DFT results

transition-state theory on rev-vdW-DF2//r²SCAN+rVV10 (no better than guessing on published processes) gives the initial uptake of HfCl4 after the inhibitor ethanol (100 Pa; a full layer wherever it stays) on clean Mo(110) surface versus an a-SiO₂ surface with 4.1 OH groups per nm² (precursor at 10 Pa) (remark: this method missed its lab check on sticking probabilities; first steps on ideal surfaces, not a film's selectivity; one patch of a glass that a learned potential made; the slab has a lower form; this approach missed its lab check on selectivity; uptake on Mo(110) is rough) a base-10 logarithm of the uptake rate on Mo(110) relative to SiO₂ at 150 °C of -12.9, a base-10 logarithm of the uptake rate on Mo(110) relative to SiO₂ at 250 °C of -10.9 and a base-10 logarithm of the uptake rate on Mo(110) relative to SiO₂ at 350 °C of -9.2.